We ran harmonic transition-state theory on optB88-vdW//rev-vdW-DF2 on the reaction Mo((CH3)3CNH)((CH3)3CN)(NH3)* → Mo((CH3)3CNH)((CH3)3CN)(NH2)* + H* on Mo/N-terminated β-Mo2N(001) (remark: the same calculation in rev-vdW-DF2 missed its lab check on barriers; the program warned about an electronic state; the barrier may be too low, as DFT didn't follow the whole path) and found that its log10 k_fwd (s⁻¹) at 200 °C is 5.0, its log10 k_fwd (s⁻¹) at 300 °C is 6.2, its log10 k_fwd (s⁻¹) at 400 °C is 7.1 and its log10 k_b (s⁻¹ per site, unit coverages) at 300 °C is 1.2.

We ran harmonic transition-state theory on r²SCAN+rVV10//rev-vdW-DF2 on the surface reaction CHCHO* + O* ⟶ CHCO* + OH* on the W(110) slab (remark: the same calculation in rev-vdW-DF2 missed its lab check on barriers) and found that its lg(k_f/s⁻¹) at 200 °C, site-normalised, unit coverages is -9.4, its lg(k_f/s⁻¹) at 300 °C, site-normalised, unit coverages is -5.5, its lg(k_f/s⁻¹) at 400 °C, site-normalised, unit coverages is -2.7 and its log10 k_b (s⁻¹ per site, unit coverages) at 300 °C is 0.7.

We ran harmonic transition-state theory on rev-vdW-DF2 on CH3C(C)CH3_ads → CH3C(C)CH2_ads + H_ads on silicon-terminated TaSi2(10-12) (remark: this method missed its lab check on barriers) and found that its log10 k_fwd (s⁻¹) at 200 °C is 6.5, its log10 k_fwd (s⁻¹) at 300 °C is 7.8 and its log10 k_fwd (s⁻¹) at 400 °C is 8.7.

When the reaction CH3C(CH3)O* → CH3C(CH2)O* + H* on Mo(110) is calculated with harmonic transition-state theory on rev-vdW-DF2 (remark: this method missed its lab check on barriers), the log10 k_fwd (s⁻¹) at 200 °C is 9.6, the log10 k_fwd (s⁻¹) at 300 °C is 10.1, the log10 k_fwd (s⁻¹) at 400 °C is 10.6, the log10 k_b (s⁻¹ per site, unit coverages) at 300 °C is 3.6 and the log10 of the fraction of gas-phase collisions with the surface that lead to reaction at 300 °C is 0.0.

We ran harmonic transition-state theory on optB88-vdW//rev-vdW-DF2 on the reaction C2H6* → 2 CH3* on Si-terminated C54-TiSi2(111) (remark: the same calculation in rev-vdW-DF2 missed its lab check on barriers) and found that its log10 k_fwd (s⁻¹) at 200 °C is -14.0, its log10 k_fwd (s⁻¹) at 300 °C is -9.4, its log10 k_fwd (s⁻¹) at 400 °C is -6.1, its log10 k_b (s⁻¹ per site, unit coverages) at 300 °C is -6.9 and its log10 of the fraction of gas-phase collisions with the surface that lead to reaction at 300 °C is -21.0.

We ran harmonic transition-state theory on optB88-vdW//rev-vdW-DF2 on AlH(CH3)F(ads) → AlHF(ads) + CH3(ads) on mixed-terminated (Al/Rh) RhAl(110) (remark: the same calculation in rev-vdW-DF2 missed its lab check on barriers) and found that its log10 k_fwd (s⁻¹) at 200 °C is 4.1, its log10 k_fwd (s⁻¹) at 300 °C is 5.6, its log10 k_fwd (s⁻¹) at 400 °C is 6.6 and its log10 of the fraction of gas-phase collisions with the surface that lead to reaction at 300 °C is 0.0.

We ran harmonic transition-state theory on optB88-vdW//rev-vdW-DF2 on the reaction Ti(N(CH3)2)Cp(NH)* → TiCp(NH)* + N(CH3)2* on N/Ti-terminated TiN(100) (remark: the same calculation in rev-vdW-DF2 missed its lab check on barriers) and found that its log10 k_fwd (s⁻¹) at 200 °C is -4.9, its log10 k_fwd (s⁻¹) at 300 °C is -1.6, its log10 k_fwd (s⁻¹) at 400 °C is 0.7 and its log10 k_b (s⁻¹ per site, unit coverages) at 300 °C is 7.2.

When the reaction Ru(C6H6)(chd)* → Ru(cyclo[CH2CHCHCHCHCH])(C6H6)* + H* on Ru(0001) precovered with 7.5 H per nm² (1.59 nm² cell, chd: 1,3-cyclohexadiene) is calculated with harmonic transition-state theory on rev-vdW-DF2 (remark: this method missed its lab check on clean surfaces' barriers; may be too fast, as any rise to the separated fragments isn't counted), the log10 k_fwd (s⁻¹) at 200 °C is 1.1, the log10 k_fwd (s⁻¹) at 300 °C is 3.1 and the log10 k_fwd (s⁻¹) at 400 °C is 4.6.

When the surface reaction MoO2Cl2(a) → MoOCl2(a) + O(a) on the Si termination of tetragonal MoSi2(112) in the presence of 7.3 preadsorbed O atoms per nm² (supercell area of 1.24 nm²) is calculated with harmonic transition-state theory on rev-vdW-DF2 (remark: this method missed its lab check on clean surfaces' barriers; the surface itself rearranges; an adsorbed state may be short-lived; it may split as it lands; the layer has a lower arrangement that the search missed; may include a further rebuilding of the surface; only an estimate, as no saddle converged; may be too fast, as any rise to the separated fragments isn't counted), the log10 k_fwd (s⁻¹) at 200 °C is 10.1, the log10 k_fwd (s⁻¹) at 300 °C is 10.6 and the log10 k_fwd (s⁻¹) at 400 °C is 10.9.

When Al(CH3)3I(ads) → Al(CH3)2I(ads) + CH3(ads) on mixed-terminated (Al/Sc) Al3Sc(111) is calculated with harmonic transition-state theory on RPBE//rev-vdW-DF2 (remark: an adsorbate has partly split; no saddle, as the path falls straight to the products), the log10 k_fwd (s⁻¹) at 200 °C is 6.5, the log10 k_fwd (s⁻¹) at 300 °C is 7.5 and the log10 k_fwd (s⁻¹) at 400 °C is 8.1.

We ran harmonic transition-state theory on optB88-vdW//rev-vdW-DF2 on the reaction cod* → cyclo[CCH2CH2CHCHCH2CH2CH]* + H* on Ir(211) (cod: 1,5-cyclooctadiene) (remark: the same calculation in rev-vdW-DF2 missed its lab check on barriers) and found that its log10 k_fwd (s⁻¹) at 200 °C is 7.8, its log10 k_fwd (s⁻¹) at 300 °C is 8.7, its log10 k_fwd (s⁻¹) at 400 °C is 9.2, its log10 k_b (s⁻¹ per site, unit coverages) at 300 °C is 5.1 and its log10 of the fraction of gas-phase collisions with the surface that lead to reaction at 300 °C is 0.0.

When the reaction AlH2(N(CH3)3)* → AlH2* + N(CH3)3* on Al-terminated θ-CuAl2(001) is calculated with harmonic transition-state theory on optB88-vdW//rev-vdW-DF2 (remark: the same calculation in rev-vdW-DF2 missed its lab check on barriers), the log10 k_fwd (s⁻¹) at 200 °C is 5.8, the log10 k_fwd (s⁻¹) at 300 °C is 7.2, the log10 k_fwd (s⁻¹) at 400 °C is 8.1 and the log10 k_b (s⁻¹ per site, unit coverages) at 300 °C is 7.6.

When the surface reaction CCC_ads → C2_ads + C_ads at the Si-terminated (111) surface of NiSi2 is calculated with harmonic transition-state theory on r²SCAN+rVV10//rev-vdW-DF2 (remark: the same calculation in rev-vdW-DF2 missed its lab check on barriers; the surface itself rearranges), the log10 k_fwd (s⁻¹) at 200 °C is -5.8, the log10 k_fwd (s⁻¹) at 300 °C is -2.5, the log10 k_fwd (s⁻¹) at 400 °C is -0.2 and the log10 k_b (s⁻¹ per site, unit coverages) at 300 °C is 7.5.

We ran harmonic transition-state theory on r²SCAN+rVV10//rev-vdW-DF2 on the reaction Ta(NH2)Cl4* → TaCl4* + NH2* on N-terminated ε-TaN(10-11) (remark: the same calculation in rev-vdW-DF2 missed its lab check on barriers; a bond is so stretched that an adsorbate may be little more than its pieces) and found that its log10 k_fwd (s⁻¹) at 200 °C is 9.9, its log10 k_fwd (s⁻¹) at 300 °C is 10.5 and its log10 k_fwd (s⁻¹) at 400 °C is 10.9.

We ran harmonic transition-state theory on optB88-vdW//rev-vdW-DF2 on cyclo[C(O)CH2CHCHCHCHCHCH]* + O* → cyclo[C(O)CHCHCHCHCHCHCH]* + OH* on Cu(111) (remark: the same calculation in rev-vdW-DF2 missed its lab check on barriers) and found that its lg(k_f/s⁻¹) at 200 °C, site-normalised, unit coverages is 6.6, its lg(k_f/s⁻¹) at 300 °C, site-normalised, unit coverages is 7.8, its lg(k_f/s⁻¹) at 400 °C, site-normalised, unit coverages is 8.6 and its log10 k_b (s⁻¹ per site, unit coverages) at 300 °C is 4.3.

We ran harmonic transition-state theory on r²SCAN+rVV10//rev-vdW-DF2 on the reaction SiCl* + H* → HCl* + Si* on Co(0001) (remark: the same calculation in rev-vdW-DF2 missed its lab check on barriers; the path may rise further; only an estimate, as no saddle converged) and found that its lg(k_f/s⁻¹) at 200 °C, site-normalised, unit coverages is -15.8, its lg(k_f/s⁻¹) at 300 °C, site-normalised, unit coverages is -10.4, its lg(k_f/s⁻¹) at 400 °C, site-normalised, unit coverages is -6.6 and its log10 k_b (s⁻¹ per site, unit coverages) at 300 °C is 4.7.

When the reaction Al(CH3)(Cp)* → Al(CH3)* + (Cp)* on Al-terminated Al3Ta(110) is calculated with harmonic transition-state theory on optB88-vdW//rev-vdW-DF2 (remark: the same calculation in rev-vdW-DF2 missed its lab check on barriers; the saddle has no imaginary mode on a rigid slab), the log10 k_fwd (s⁻¹) at 200 °C is 9.6, the log10 k_fwd (s⁻¹) at 300 °C is 10.2, the log10 k_fwd (s⁻¹) at 400 °C is 10.5 and the log10 k_b (s⁻¹ per site, unit coverages) at 300 °C is 9.7.

We ran harmonic transition-state theory on optB88-vdW//rev-vdW-DF2 on the reaction Mo(N(CH3)2)2* → Mo(CH3NCH2)(N(CH3)2)* + H* on Si-terminated Mo3Si(110) (remark: the same calculation in rev-vdW-DF2 missed its lab check on barriers; the barrier may be too low, as DFT didn't follow the whole path) and found that its log10 k_fwd (s⁻¹) at 200 °C is 3.5, its log10 k_fwd (s⁻¹) at 300 °C is 5.3, its log10 k_fwd (s⁻¹) at 400 °C is 6.5 and its log10 k_b (s⁻¹ per site, unit coverages) at 300 °C is 7.0.

We ran harmonic transition-state theory on rev-vdW-DF2 on the reaction Rh(C2H4)(acac)* → Rh(acac)* + C2H4* on Rh(211) (acac: acetylacetonate) (remark: this method missed its lab check on barriers) and found that its log10 k_fwd (s⁻¹) at 200 °C is 9.0, its log10 k_fwd (s⁻¹) at 300 °C is 9.5, its log10 k_fwd (s⁻¹) at 400 °C is 9.9 and its log10 k_b (s⁻¹ per site, unit coverages) at 300 °C is 5.8.

When CCHCHCC(ads) → CHCHCC(ads) + C(ads) on mixed-terminated (Al/Ir) IrAl(110) is calculated with harmonic transition-state theory on optB88-vdW//rev-vdW-DF2 (remark: the same calculation in rev-vdW-DF2 missed its lab check on barriers; the barrier may be too low, as DFT didn't follow the whole path), the log10 k_fwd (s⁻¹) at 200 °C is -5.9, the log10 k_fwd (s⁻¹) at 300 °C is -2.6, the log10 k_fwd (s⁻¹) at 400 °C is -0.2 and the log10 k_b (s⁻¹ per site, unit coverages) at 300 °C is 5.4.

We ran harmonic transition-state theory on rev-vdW-DF2 on the reaction Ni(EtCp)* → Ni(cyclo[C(CHCH3)CHCHCHCH])* + H* on Al/Ni-terminated NiAl(110) (remark: this method missed its lab check on barriers) and found that its log10 k_fwd (s⁻¹) at 200 °C is 3.7, its log10 k_fwd (s⁻¹) at 300 °C is 5.3, its log10 k_fwd (s⁻¹) at 400 °C is 6.5 and its log10 k_b (s⁻¹ per site, unit coverages) at 300 °C is 10.0.

We ran harmonic transition-state theory on rev-vdW-DF2 on CH3CHCH2_ads → CH3CHCH_ads + H_ads on aluminum-terminated Al3Ti(110) (remark: this method missed its lab check on barriers) and found that its log10 k_fwd (s⁻¹) at 200 °C is 5.6, its log10 k_fwd (s⁻¹) at 300 °C is 7.0, its log10 k_fwd (s⁻¹) at 400 °C is 7.9, its log10 k_b (s⁻¹ per site, unit coverages) at 300 °C is 6.2 and its log10 of the fraction of gas-phase collisions with the surface that lead to reaction at 300 °C is -7.2.

When the elementary step *SiCl + *H → *HCl + *Si on the Si-terminated (011) surface of IrSi (b < a < c setting) is calculated with harmonic transition-state theory on r²SCAN+rVV10//rev-vdW-DF2 (remark: the same calculation in rev-vdW-DF2 missed its lab check on barriers), the lg(k_f/s⁻¹) at 200 °C, site-normalised, unit coverages is -5.0, the lg(k_f/s⁻¹) at 300 °C, site-normalised, unit coverages is -1.8, the lg(k_f/s⁻¹) at 400 °C, site-normalised, unit coverages is 0.5 and the log10 k_b (s⁻¹ per site, unit coverages) at 300 °C is 9.6.

We ran harmonic transition-state theory on optB88-vdW//rev-vdW-DF2 on the TiSi(210) surface reaction SiBr2N(CH3)2* → SiBrN(CH3)2* + Br* (Si-terminated slab, cell edges b < c < a) (remark: the same calculation in rev-vdW-DF2 missed its lab check on barriers) and found that its log10 k_fwd (s⁻¹) at 200 °C is 12.4, its log10 k_fwd (s⁻¹) at 300 °C is 12.4, its log10 k_fwd (s⁻¹) at 400 °C is 12.4 and its log10 k_b (s⁻¹ per site, unit coverages) at 300 °C is 11.0.

We ran harmonic transition-state theory on rev-vdW-DF2 on the reaction NiCp2* → Ni(cyclo[CCHCHCHCH])(Cp)* + H* on Ni/Si-terminated NiSi(111) (remark: this method missed its lab check on barriers) and found that its log10 k_fwd (s⁻¹) at 200 °C is 4.0, its log10 k_fwd (s⁻¹) at 300 °C is 5.6, its log10 k_fwd (s⁻¹) at 400 °C is 6.7, its log10 k_b (s⁻¹ per site, unit coverages) at 300 °C is -11.3 and its log10 of the fraction of gas-phase collisions with the surface that lead to reaction at 300 °C is 0.0.

We ran harmonic transition-state theory on r²SCAN+rVV10//rev-vdW-DF2 on the reaction NiCp2* → Ni(Cp)* + (Cp)* on Ni-terminated δ-Ni2Si(100) (axes b < a < c) precovered with 6.4 CH3 per nm² (supercell area of 1.57 nm²) (remark: the same calculation in rev-vdW-DF2 missed its lab check on clean surfaces' barriers; a lower path may have been missed; DFT didn't follow the whole path; may be too fast, as any rise to the separated fragments isn't counted) and found that its log10 k_fwd (s⁻¹) at 200 °C is -2.7, its log10 k_fwd (s⁻¹) at 300 °C is 0.1, its log10 k_fwd (s⁻¹) at 400 °C is 2.0 and its log10 of the unblocked reaction probability per gas-surface encounter at 300 °C (no blocking by the layer) is -12.5.